First-principles data

Q: What does r2SCAN give for a free-standing 2D crystal of LaFI2?
A: The ionization potential (IP) is 6.82 eV.

Task: estimate the optB88-vdW result for tetragonal Pd2LaMg2 (space group I4/mmm, tetragonal) (remark: doubtful: it includes the strain energy of another functional's geometry).
Answer: enthalpy of formation -0.67 eV/atom

Q: What does HISS give for the (110) surface of Ti2V2Mn (space group I4/mmm) (8.5 Å film) (remark: doubtful: it includes the strain energy of another functional's geometry)?
A: The γ_surf is 2.95 J m⁻².

Q: What does PBEsol give for RbCdInI4Br2 (space group C2)?
A: The shear modulus (VRH average) is 4.02 GPa, the polycrystalline Young's modulus (Hill) is 10.81 GPa, the maximum zone-centre vibrational frequency of the computational cell is 171.1 cm⁻¹, the energy of mixing ΔE_mix (reference states: RbCdInBr6 and RbCdInI6, both in space group P312) is -0.891 meV atom⁻¹, the Hill-averaged Poisson ratio is 0.346 and the longitudinal wave velocity of the polycrystalline aggregate is 1.973 km/s.

Task: estimate the WC result for the point defect V_O^0 (next to 1 Hf and 2 Ti) in monoclinic TiHf2GeO8 (space group P2/m, monoclinic) (24-atom cell, from the pure elements) (remark: doubtful: it includes the strain energy of another functional's geometry).
Answer: formation energy E_f 6.20 eV

Q: What does HSE12 give for monoclinic Sn2CaRb2Se4(010) (space group C2/m, monoclinic) (8.3 Å film)?
A: The calculated lowest direct band-gap energy E_dir is 1.961 eV.

Task: estimate the PBEsol result for FrGaP (space group Immm).
Answer: near-Fermi-level density of states (DOS, window half-width ≈ 0.4 eV) 0.224 states/eV per atom

Q: What does HISS+SOC give for the (001) surface of RbTlAu2I4 (space group I222) (8.7 Å film) (remark: doubtful: the result may owe much to the strain of another method's geometry)?
A: The ionization potential (IP) is 6.62 eV.